DFT results

compound  symmetry  case  functional  remark  isotropic ²⁹Si hyperfine coupling a [MHz]  axial ²⁹Si hyperfine coupling b (A∥ = a + 2b) [MHz]
4H-CSi  P63mc  complex formed by substitutional S on the C site and substitutional vanadium on the Si site, 4H polytype, charge +1, spin 1, on the quasi-cubic site of C and the quasi-cubic site of Si, about C3v symmetry, nucleus: Si with 4 C at 1.85 to 1.93 Å, 2.71 Å from the atom with the most spin, mean of 3 alike  HSE06 hybrid DFT  the isotropic part lacks core polarization  -17.8  -0.84
diamond cubic Si  Fd-3m  Au–Te defect pair (Au_Si–Te_Si), charge 0, spin 1/2, about Cs symmetry, nucleus: Si with 4 Si at 2.36 to 2.37 Å, 5.9 Å from the atom with the most spin, mean of 2 alike  PBEsol on HSE06 geometries  the isotropic part lacks core polarization  -29.4  -4.00